Calculated properties

PBEsol predicts that a neutral Zn-on-Ru antisite in Hf2RuZn [P4/mmm] (32-atom cell) has a density of states within about 0.4 eV of the Fermi level of 0.457 states/eV per atom. PBEsol gives a neutral In-site vacancy in Ba2SrInO (barium strontium indium oxide) [P4/mmm] (40-atom cell) a density of states within about 0.4 eV of the Fermi level of 0.599 states/eV per atom. rev-vdW-DF2 predicts that a neutral Se-site vacancy (4-fold site) in CsCu4Se3 (cesium copper selenide) [P4/mmm] (32-atom cell) has a density of states within about 0.4 eV of the Fermi level of 0.401 states/eV per atom. r2SCAN+SOC predicts that a neutral Mo-site vacancy in MoWGe2Si2 [Amm2] (36-atom cell) has a density of states within about 0.4 eV of the Fermi level of 0.149 states/eV per atom. SCAN predicts that Nb3TaAs2P2 [C2] has a density of states within about 0.4 eV of the Fermi level of 0.224 states/eV per atom. PBEsol predicts that Pt at the Pd position (next to 7 Au and 3 Pd) in BaPd5Au7 intermetallic [Imm2] (10% Pt) has a density of states within about 0.4 eV of the Fermi level of 0.501 states/eV per atom. HSE12s gives vanadium at the Ti position in L12 Pd3Ti [Pm-3m] (1 in 8) (remark: doubtful) a density of states within about 0.4 eV of the Fermi level of 0.177 states/eV per atom and a net spin moment of the cell of 2.001 μB. BEEF-vdW predicts that Au at the Mg position in MgTi4InC2 (magnesium titanium indium carbide) [P-6m2] (1 in 4) has a density of states within about 0.4 eV of the Fermi level of 0.625 states/eV per atom.